Computed values

The etch step (*Ge)(*GeH)2Ge(OH) + H2O(g) + NH3(g) → (*GeH)2Ge(OH)2 + *GeH + NH3(g) (H2O breaking the Ge-Ge back bond, with NH3 as the proton's relay) on H-covered Ge(110) with one adatom bound to each topmost Ge (1.36 nm² surface cell) was studied in r²SCAN+rVV10, where its change in the cell's outward dipole (after the step, with any gaseous product gone, from the surface before the step) equals 0.07 e Å.